DFT results

Within G₀W₀@r²SCAN (with r²SCAN's spin-orbit coupling added), AuScO2 [R-3m, no. 166] is found to have a theoretical min. direct gap (G0W0, incl. SOC) of 3.15 eV and a smallest vertical gap minus band gap by single-shot GW including spin-orbit effects of 0.00 eV. Within G₀W₀@r²SCAN (with r²SCAN's spin-orbit coupling added), cinnabar (HgS) [P3121] is found to have a theoretical min. direct gap (G0W0, incl. SOC) of 2.40 eV and a smallest vertical gap minus band gap by single-shot GW including spin-orbit effects of 0.05 eV. Within G₀W₀@r²SCAN (with r²SCAN's spin-orbit coupling added), Ir2SnSb4Te [Pnnm, no. 58] is found to have a theoretical min. direct gap (G0W0, incl. SOC) of 0.76 eV and a smallest vertical gap minus band gap by single-shot GW including spin-orbit effects of 0.00 eV. Within G₀W₀@r²SCAN (with r²SCAN's spin-orbit coupling added), Y6WO12 [R-3] is found to have a theoretical min. direct gap (G0W0, incl. SOC) of 5.15 eV and a smallest vertical gap minus band gap by single-shot GW including spin-orbit effects of 0.05 eV. Within G₀W₀@r²SCAN (with r²SCAN's spin-orbit coupling added), Ag2Hg2SiSe2S3 [C2] is found to have a theoretical min. direct gap (G0W0, incl. SOC) of 1.35 eV and a smallest vertical gap minus band gap by single-shot GW including spin-orbit effects of 0.00 eV. Within G₀W₀@r²SCAN (with r²SCAN's spin-orbit coupling added), Sr2La2SiTe2Se [R-3m] is found to have a theoretical min. direct gap (G0W0, incl. SOC) of 0.39 eV and a smallest vertical gap minus band gap by single-shot GW including spin-orbit effects of 0.15 eV. Na2Ba2HgPo2Te [R-3m, no. 166] was studied in G₀W₀@r²SCAN (with r²SCAN's spin-orbit coupling added), where its theoretical min. direct gap (G0W0, incl. SOC) equals 1.91 eV and its smallest vertical gap minus band gap by single-shot GW including spin-orbit effects equals 0.10 eV. Within G₀W₀@r²SCAN (with r²SCAN's spin-orbit coupling added), CaHg3Cd3O6(OH)Cl [C2/m] is found to have a theoretical min. direct gap (G0W0, incl. SOC) of 2.67 eV and a smallest vertical gap minus band gap by single-shot GW including spin-orbit effects of 0.04 eV. CdBeO2 [I-42d] was studied in G₀W₀@r²SCAN (with r²SCAN's spin-orbit coupling added), where its theoretical min. direct gap (G0W0, incl. SOC) equals 3.49 eV and its smallest vertical gap minus band gap by single-shot GW including spin-orbit effects equals 0.12 eV. Within G₀W₀@r²SCAN (with r²SCAN's spin-orbit coupling added), orthorhombic silver nitrate is found to have a theoretical min. direct gap (G0W0, incl. SOC) of 4.52 eV and a smallest vertical gap minus band gap by single-shot GW including spin-orbit effects of 0.00 eV. Within G₀W₀@r²SCAN (with r²SCAN's spin-orbit coupling added), TeSe [P3_121, no. 152] is found to have a theoretical min. direct gap (G0W0, incl. SOC) of 0.93 eV and a smallest vertical gap minus band gap by single-shot GW including spin-orbit effects of 0.02 eV. Within G₀W₀@r²SCAN (with r²SCAN's spin-orbit coupling added), Sb8Se9S3 [P-1, no. 2] is found to have a theoretical min. direct gap (G0W0, incl. SOC) of 1.54 eV and a smallest vertical gap minus band gap by single-shot GW including spin-orbit effects of 0.08 eV. Within G₀W₀@r²SCAN (with r²SCAN's spin-orbit coupling added), AgInI2 [I4/mcm, no. 140] is found to have a theoretical min. direct gap (G0W0, incl. SOC) of 1.64 eV and a smallest vertical gap minus band gap by single-shot GW including spin-orbit effects of 0.00 eV. Within G₀W₀@r²SCAN (with r²SCAN's spin-orbit coupling added), La4Pd2ThTe8 [I-4, no. 82] is found to have a theoretical min. direct gap (G0W0, incl. SOC) of 1.50 eV and a smallest vertical gap minus band gap by single-shot GW including spin-orbit effects of 0.03 eV. Ag2HgSnSe2S2 [C2] was studied in G₀W₀@r²SCAN (with r²SCAN's spin-orbit coupling added), where its theoretical min. direct gap (G0W0, incl. SOC) equals 0.54 eV and its smallest vertical gap minus band gap by single-shot GW including spin-orbit effects equals 0.00 eV. Be2(NH3)Te2 [Cmc2_1, no. 36] was studied in G₀W₀@r²SCAN (with r²SCAN's spin-orbit coupling added), where its theoretical min. direct gap (G0W0, incl. SOC) equals 3.57 eV and its smallest vertical gap minus band gap by single-shot GW including spin-orbit effects equals 0.00 eV. K2Cd3Te4 [C2/c] was studied in G₀W₀@r²SCAN (with r²SCAN's spin-orbit coupling added), where its theoretical min. direct gap (G0W0, incl. SOC) equals 2.56 eV and its smallest vertical gap minus band gap by single-shot GW including spin-orbit effects equals 0.00 eV. Ga(NO2)3 [R-3c, no. 167] was studied in G₀W₀@r²SCAN (with r²SCAN's spin-orbit coupling added), where its theoretical min. direct gap (G0W0, incl. SOC) equals 7.13 eV and its smallest vertical gap minus band gap by single-shot GW including spin-orbit effects equals 0.00 eV. WMoTe4 [P-6m2, no. 187] was studied in G₀W₀@r²SCAN (with r²SCAN's spin-orbit coupling added), where its theoretical min. direct gap (G0W0, incl. SOC) equals 1.00 eV and its smallest vertical gap minus band gap by single-shot GW including spin-orbit effects equals 0.12 eV. CaPbS2 [Fd-3m] was studied in G₀W₀@r²SCAN (with r²SCAN's spin-orbit coupling added), where its theoretical min. direct gap (G0W0, incl. SOC) equals 2.81 eV and its smallest vertical gap minus band gap by single-shot GW including spin-orbit effects equals 0.00 eV. Cs8Hf2Zr2Ti11GeO35Te [P1, no. 1] was studied in G₀W₀@r²SCAN (with r²SCAN's spin-orbit coupling added), where its theoretical min. direct gap (G0W0, incl. SOC) equals 4.46 eV and its smallest vertical gap minus band gap by single-shot GW including spin-orbit effects equals 0.02 eV. Within G₀W₀@r²SCAN (with r²SCAN's spin-orbit coupling added), GeSe (germanium selenide) [R-3m, no. 166] is found to have a theoretical min. direct gap (G0W0, incl. SOC) of 0.64 eV and a smallest vertical gap minus band gap by single-shot GW including spin-orbit effects of 0.15 eV. MgGa2Se4 (magnesium gallium selenide) [Pnnm, no. 58] was studied in G₀W₀@r²SCAN (with r²SCAN's spin-orbit coupling added), where its theoretical min. direct gap (G0W0, incl. SOC) equals 2.83 eV and its smallest vertical gap minus band gap by single-shot GW including spin-orbit effects equals 0.00 eV. Within G₀W₀@r²SCAN (with r²SCAN's spin-orbit coupling added), LiAl7As6S2 [P-4m2, no. 115] is found to have a theoretical min. direct gap (G0W0, incl. SOC) of 2.65 eV and a smallest vertical gap minus band gap by single-shot GW including spin-orbit effects of 0.00 eV. BaPb3S4 [Pm-3m, no. 221] was studied in G₀W₀@r²SCAN (with r²SCAN's spin-orbit coupling added), where its theoretical min. direct gap (G0W0, incl. SOC) equals 0.81 eV and its smallest vertical gap minus band gap by single-shot GW including spin-orbit effects equals 0.00 eV. Within G₀W₀@r²SCAN (with r²SCAN's spin-orbit coupling added), CdAs2O6 (cadmium metaarsenate) [P-31m, no. 162] is found to have a theoretical min. direct gap (G0W0, incl. SOC) of 5.31 eV and a smallest vertical gap minus band gap by single-shot GW including spin-orbit effects of 0.45 eV. Within G₀W₀@r²SCAN (with r²SCAN's spin-orbit coupling added), B4As3S4 [P-3] is found to have a theoretical min. direct gap (G0W0, incl. SOC) of 2.34 eV and a smallest vertical gap minus band gap by single-shot GW including spin-orbit effects of 0.45 eV. Within G₀W₀@r²SCAN (with r²SCAN's spin-orbit coupling added), HgTe [Pnma] is found to have a theoretical min. direct gap (G0W0, incl. SOC) of 1.40 eV and a smallest vertical gap minus band gap by single-shot GW including spin-orbit effects of 0.48 eV. Within G₀W₀@r²SCAN (with r²SCAN's spin-orbit coupling added), AsO2 (arsenic dioxide) [C2/c, no. 15] is found to have a theoretical min. direct gap (G0W0, incl. SOC) of 4.31 eV and a smallest vertical gap minus band gap by single-shot GW including spin-orbit effects of 0.09 eV. BeIn2O4 [Pnma] was studied in G₀W₀@r²SCAN (with r²SCAN's spin-orbit coupling added), where its theoretical min. direct gap (G0W0, incl. SOC) equals 4.11 eV and its smallest vertical gap minus band gap by single-shot GW including spin-orbit effects equals 0.00 eV. LiAlO2 [Pna21] was studied in G₀W₀@r²SCAN, where its theoretical min. direct gap (G0W0, incl. SOC) equals 8.80 eV and its smallest vertical gap minus band gap by single-shot GW including spin-orbit effects equals 0.22 eV. CsTlI4 [P2_1/c, no. 14] was studied in G₀W₀@r²SCAN (with r²SCAN's spin-orbit coupling added), where its theoretical min. direct gap (G0W0, incl. SOC) equals 2.66 eV and its smallest vertical gap minus band gap by single-shot GW including spin-orbit effects equals 0.04 eV.